DFT results

| formula | space group | case | experiment | method | remark | result |
|---|---|---|---|---|---|---|
| cubic perovskite barium zirconate | - | - | - | GLLB-SC | - | average electron effective mass 0.60 m_0 |
| monoclinic Si₇C | C2/m | - | - | DFT-r2SCAN | - | density of states N(E) averaged over approximately EF ± 0.4 eV 0.062 states/eV per atom |
| SrHfO3 | Imma | - | SrHfO3 (cubic perovskite, Pm-3m): band gap 6.1 eV | AM05 | - | calculated band-gap energy 3.9 eV |
| W₂MoS₆ | - | 2D form, uniaxial Δa/a0 = +2.4%, with a the shortest lattice vector | - | GFN1-xTB (tight binding) | - | hole effective mass mh* harmonically averaged over directions 1.046 m_0; strain energy per atom 5.138 meV/atom; σ2D (uniaxial, tensile positive) 2.204 N/m |
| HfSi2N4 | P21/m | - | - | DFT-PBEsol | - | E_f -1.2 eV per atom |
| tetragonal AlZr₂NbO₈ | I4̄ | uniaxial strain ε = -3% along [001] | - | DFT-r2SCAN | - | mean transverse normal strain 0.608 % |
| rhombohedral ordered AlP₀.₅As₀.₅ | R3̄m | - | - | DFT-PBEsol | - | E_f -0.3 eV per atom |
| ordered Sn₀.₅Ge₀.₅Se | - | 2D form, +4% in-plane biaxial strain | - | revTPSS | doubtful | E_vac − E_CBM 3.8 eV |
| tetragonal Na₂La₂Zr₃O₁₀ | I4/mmm | - | - | r2SCAN+D3(BJ) | - | calculated smallest valence-to-conduction band gap at the same k-point 3.895 eV |
| TiPd4AlI2 | Imm2 | - | - | PBE+D3(BJ) | - | maximum distance from Pd to its first-shell neighbors 2.885 Å |
| rhombohedral PbHg₃Se₂Te₂ | R3m | - | - | DFT-PBE | - | crystal density 9.030 g/cc; average nearest-neighbor distance 2.994 Å; unit-cell edge length a 4.295 Å; cell length c 42.20 Å; mean distance between the mercury site and the 6 closest atoms 3.012 Å |
| tetragonal KGdCo₂O₆ | P4/mmm | - | - | MACE-MPA-0 (machine-learned potential) | - | average volume per atom 11 Å3/atom |